Calculated properties

r²SCAN and r²SCAN+rVV10 run on SrCaZnBi2 (space group Cmc21) finished: highest polar longitudinal frequency = 230 cm-1
r²SCAN and r²SCAN+rVV10 run on Ba4GeS8Si (space group Pmc2_1, no. 26) finished: highest polar longitudinal frequency = 554 cm-1
r2SCAN run on CuSCN (cuprous thiocyanate) (space group P6_3mc, no. 186) finished: highest polar longitudinal frequency = 2206 cm-1
r²SCAN and r²SCAN+rVV10 run on AgCd2InSe4 (space group I-42m) finished: highest polar longitudinal frequency = 224 cm-1
r2SCAN run on barium niobium oxide Ba4Nb2O9 (space group P6_3/m, no. 176) finished: highest polar longitudinal frequency = 773 cm-1
r2SCAN run on layered perovskite dipotassium tetrafluorozincate finished: highest polar longitudinal frequency = 478 cm-1
r2SCAN run on Li10O10PbSi2 (space group C2/m, no. 12) finished: highest polar longitudinal frequency = 1016 cm-1
r²SCAN+U and HSE06 run on Mn2ZrF8 (space group I-4) finished: highest polar longitudinal frequency = 625 cm-1